DFT results

At the PBEsol, Reuss's bound at 300 K level, orthorhombic SrCaPb in Pnma shows a bulk modulus in the Reuss approximation at 300 K calculated with the PBEsol functional of 27.6 GPa.
According to PBEsol, Reuss's bound at 300 K, monoclinic TcSiP in Cm has a bulk modulus in the Reuss approximation at 300 K calculated with the PBEsol functional of 195 GPa.
At the PBEsol, Reuss's bound at 300 K level, tetragonal ScZr₅Sn₂ in I4/mmm shows a bulk modulus in the Reuss approximation at 300 K calculated with the PBEsol functional of 99.8 GPa.
At the PBEsol, Reuss's bound at 300 K level, tetragonal DyCoIn₅ in P4/mmm shows a bulk modulus in the Reuss approximation at 300 K calculated with the PBEsol functional of 74.1 GPa.
At the PBEsol, Reuss's bound at 300 K level, tetragonal LaB₂C₂ in P4/mbm shows a bulk modulus in the Reuss approximation at 300 K calculated with the PBEsol functional of 152.4 GPa.
At the PBEsol, Reuss's bound at 300 K level, tetragonal LaNi₂P₂ in I4/mmm shows a bulk modulus in the Reuss approximation at 300 K calculated with the PBEsol functional of 119 GPa.
At the PBEsol, Reuss's bound at 300 K level, trigonal Cu₂ZnGa in P3̄m1 shows a bulk modulus in the Reuss approximation at 300 K calculated with the PBEsol functional of 114.1 GPa.
According to PBEsol, Reuss's bound at 300 K, cubic Laves phase LuCo2 in Fd-3m has a bulk modulus in the Reuss approximation at 300 K calculated with the PBEsol functional of 133.9 GPa.